First-principles data

1. a-InGaZnO (In:Ga:Zn = 1:1:2), O atom (of a hydroxyl; neighbours Ga at 2.07 Å (which has 5 O), In at 2.21 Å (6 O), In at 2.46 Å (5 O); H at 0.986 Å; 0.99 Å from the defect) at interstitial H (charge -1; as a hydroxyl; nearest metals Ga at 2.5 Å, In at 2.7 Å, Ga at 2.8 Å, In at 3.0 Å and Zn at 3.1 Å): LAK on r2SCAN geometries (remark: such values missed their lab check; a learned potential made the glass; the structure isn't a minimum in HSE06; metals trap two of the electrons, and in HSE06 such forms are almost never as stable as charge +1; includes a lasting rearrangement of the glass) quadrupole coupling C_Q of ¹⁷O -5.20 MHz, field-gradient asymmetry η 0.42
2. α-cristobalite SiO2(101) with 4.9 single silanols per nm², etch step (*NH)(*O)2SiF + HF(g) → (*O)2SiF2···*NH2 (HF adding across the Si-N back bond; NH in place of one of the site's O neighbours), 1.63 nm² cell: r2SCAN+rVV10 Bader charge of the reacting Si atom at the transition state 3.34 e, Bader charge of the reacting N atom at the transition state -1.87 e, Bader charge of the reacting F atom at the transition state -0.79 e, Bader charge of the reacting H atom at the transition state 0.60 e
3. V_O in a-In-Ga-Zn-O (In:Ga:Zn = 1:4:1), mean over O sites whose first shell is 2 Ga + 1 Zn: r²SCAN (remark: a learned potential made the glass; not checked against measurements) energy relative to the average O site (charge +2) 0.10 eV
4. wurtzite cadmium sulfide (P63mc), C_{S} defect: DD-RSH-CAM distance from the C atom to its nearest neighbour, Cd (charge -1) 2.20 Å, displacement of the C atom from the lattice site (charge -1) 0.03 Å, distance from the C atom to its nearest neighbour, Cd (charge -2) 2.14 Å, displacement of the C atom from the lattice site (charge -2) 0.02 Å
5. tetragonal (P42/nmc) ZrO2:Ba with Ba at a cation-site fraction of 3.12% and compensating V_O at an O-site fraction of 1.56%, epitaxial constraint: polar phase (111), biaxial strain +2%, orientation of lowest energy for this phase, 1 SQS, Zr31BaO63: GGA-PBEsol (remark: the same calculation in r2SCAN+rVV10 missed its lab check; the tetragonal cell is distorted, and is tetragonal only on average) energy relative to the polar Pca21 film 6.5 meV per formula unit
6. bare (0001) face of ruthenium, reaction Ru(EtCp)2 → C14H17Ru* + H* (by C-H scission; Ru(EtCp)2 = bis(ethylcyclopentadienyl)ruthenium) at a full inhibitor layer of bis(dimethylamino)dimethylsilane (bound by SiMe2(NMe2)2 → SiC6H17N2* + ½ H2; 1.9 per nm²), less one molecule per cell,, 10 Pa gas pressure, 1.57 nm² cell: transition-state theory on r2SCAN+rVV10 (remark: not checked against measurements; an unconfirmed saddle; with estimated vibrations) Arrhenius activation energy of the reaction from the adsorbed state (250 °C) 0.19 eV, log10 of the prefactor of the reaction from the adsorbed state in s⁻¹ (250 °C) 12.8, log10 of the rate constant of the reaction from the adsorbed state in s⁻¹ (250 °C) 11.0, log10 of the reverse rate constant in s⁻¹ (250 °C) 9.6, log10 of the reaction probability per collision (250 °C) 0.0
7. complex of Sn(CH3)Cl with Al(CH3)2Cl formed when SnCl2 and Al(CH3)3 exchange ligands in the gas phase, calculated as a singlet: ωB97M-V//ωB97X-D3(BJ) (remark: not checked against measurements) enthalpy at 298 K relative to the separated reactants -141.6 kJ/mol
8. substitutional Zn at the Co site 2.1 Å below the Al/Co-terminated CoAl(110) surface: rev-vdW-DF2 (remark: this method missed its lab check on pure metals) substitution energy (Zn taken from solid Zn, Co returned to ferromagnetic solid Co) 1.04 eV, segregation energy (from the like site 4.1 Å deep, negative if this site is favored) -0.66 eV
9. diamond cubic Si (Fd-3m), B on Si's site next to S on Si's site, charge 0, spin 1/2, about C3v symmetry, nucleus: Si with 4 Si at 2.35 to 2.36 Å, 3.41 Å from the atom with the most spin, mean of 3 alike: PBEsol on HSE06 geometries (remark: probably depends on the cell's size) net spin on the atom (in its Voronoi cell) 0.018 electrons
10. gaseous CrCl, name: chromium monochloride: binary-encounter-Bethe (BEB) theory on Hartree-Fock orbitals with an ωB97M-V threshold (remark: not checked against measurements; Hartree-Fock's electronic state may differ from DFT's) electron-impact ionization rate coefficient (Maxwellian electrons, kT = 2 eV) 3.8e-16 m³/s, electron-impact ionization rate coefficient (Maxwellian electrons, kT = 3 eV) 2.5e-15 m³/s, electron-impact ionization rate coefficient (Maxwellian electrons, kT = 5 eV) 1.4e-14 m³/s, electron-impact ionization rate coefficient (Maxwellian electrons, kT = 10 eV) 6e-14 m³/s
11. clean TiN (100) facet, reaction Ru(EtCp)2 → C14H17Ru* + H* (by C-H scission, on the surface's metal atoms; Ru(EtCp)2 = bis(ethylcyclopentadienyl)ruthenium) at a full inhibitor layer of hexamethyldisilazane (bound by SiMe3(NHSiMe3) → Si2C6H18N* + ½ H2; 1.7 per nm²), less one molecule per cell,, slab cell with a surface area of 1.78 nm²: r2SCAN+rVV10 (remark: not checked against measurements; its electronic state is in doubt; other bonds change too) reaction energy (from the separated reactants to the adsorbed products) -0.37 eV
12. rock-salt zirconium nitride, diffusion of interstitial C, path: the lowest for long-range travel: RPBE (remark: not checked against measurements) migration barrier 2.05 eV, migration volume (positive if pressure raises the barrier) 0.9 Å³, slope of the migration barrier with tensile biaxial strain in the (001) plane -20 meV/%, slope of the migration barrier with tensile strain under uniaxial stress along [100] -8 meV/%
13. intermediate in the gas-phase reaction Ir(CH2CHCH2)(CO)3 + SiH4 → Ir(SiH3)(CO)3 + CH3CHCH2, spin singlet, Ir-C retained and Ir-Si formed, other reacting bonds absent: PBE0-D3(BJ)//ωB97X-D3(BJ) (remark: not checked against measurements) enthalpy at 298 K relative to the separated reactants -38.5 kJ/mol
14. alpha-gallium nitride, Li_{Ga}–Si_{Ga} pair, charge -1, Cs symmetry, local vibrational mode: the 2nd highest of 5 found about its light atoms, mainly a stretch of N-Si: RPBE at r2SCAN's lattice (remark: further local modes may be missing; may lie within the host's longitudinal optical band) harmonic wavenumber 756 cm-1
15. CH3N(C)CH2 on Co(0001): r2SCAN+rVV10//rev-vdW-DF2 (remark: the same calculation in rev-vdW-DF2 missed its lab check) formation energy (against CH4(g), NH3(g) and H2(g)) 4.19 eV
16. Li-Ga co-doped wurtzite ZnO with 8.33% Li and 8.33% Ga on the cation sites, cell and ions relaxed to zero stress, one Zn40Li4Ga4O48 SQS cell, single ferroelectric domain: r2SCAN+rVV10 (remark: this method missed its lab check) piezoelectric constant d33 13.8 pm/V, piezoelectric constant d31 -6.6 pm/V, piezoelectric constant d15 -13.7 pm/V, piezoelectric constant d33,f of a clamped film (along c) 6.85 pm/V
17. CH3 adsorbed on β-Si3N4(0001) with 6.0 NH2 and 6.0 NH per nm², coverage 0.67 per nm², intact: ωB97M-V//r2SCAN+rVV10 (remark: not checked against measurements) adsorption energy (negative if bound) -0.16 eV
18. gas-phase dissociation ZnMe(OEt)⁺ → ZnMe⁺ + OEt: ωB97M-V//ωB97X-D3(BJ) (remark: not checked against measurements; a structure keeps a stray imaginary mode) dissociation energy at 0 K 2.05 eV
19. SiBrI2* dissociation into SiI2* and Br* on the Si-terminated C49-TiSi2(021) surface (a < c < b): harmonic transition-state theory on r2SCAN+rVV10//rev-vdW-DF2 (remark: the same calculation in rev-vdW-DF2 missed its lab check on barriers; an adsorbate has partly split; the barrier may be far too high, as the path may not begin at the reactant's lowest pose; an earlier saddle may be higher) log10 of the backward rate constant in s⁻¹ (300 °C, per site at unit coverages) 2.8
20. phosphosilicate glass (PSG) with P:Si = 1:8 (Si32P4O74 model), reaction P-O + H2O → P-OH + H-O of one molecule with one P-O bond, at one 1.56 Å bond picked for a low transition state, with the attacked P bonded to 4 O, and the leaving O to 1 P and 1 Si at an angle of 153° to the bond, before the molecule comes: r2SCAN+rVV10 (remark: the glass is a bond-switching model) Bader charge of the attacked P 3.76 e, Bader charge of the leaving O -1.61 e
21. In segregant at the N-terminated Cu(111)/WC-type TaN(0001) coincidence interface, 1 solute per 0.66 nm², 4:3 surface unit cell match, twist angle 30°, TaN strain -0.6% and -0.6%: GGA-PBEsol (remark: the same calculation in r2SCAN missed its lab check; an idealized interface, with no sites tried inside the TaN; the fracture surfaces are metastable) Rice-Wang change in the work of separation per solute atom (negative if embrittling) (solute on the TaN fracture surface) -1.29 eV
22. loss of O⁻ from LaO(OH) on gas-phase electron attachment to leave neutral La(OH): B2GP-PLYP-D3(BJ)//ωB97X-D3(BJ) (remark: not checked against measurements) thermochemical threshold energy at 0 K 5.74 eV
23. a-InGaZnO (In:Ga:Zn = 3:1:1), O atom (bonded to 3 In and 1 Ga; 3.73 Å from the defect) at an O vacancy holding one H (charge +1; as H on metal; the missing O was bonded to 3 In and 1 Ga; nearest metals Ga at 2.0 Å, In at 2.3 Å, In at 2.4 Å, In at 2.5 Å and In at 2.9 Å): HSE06 on r2SCAN geometries (remark: such values missed their lab check; a learned potential made the glass) quadrupole coupling C_Q of ¹⁷O 1.85 MHz
24. clean m-HfO2(001), surface Hf atom (bonded to 5 O, and to O of the adsorbate; 0.8 Å below the adsorbate-free surface's top heavy atom) beside reacted O3 (split into O2 (on Hf) and O (on Hf and O)), adsorbed at an areal density of 0.95/nm²: r2SCAN+rVV10 (remark: the surface is metastable, as it has a lower form; other products may be lower) shortest bond length Hf-O 1.91 Å, longest bond length Hf-O 2.17 Å, bond length Hf-O (to the adsorbate) 2.22 Å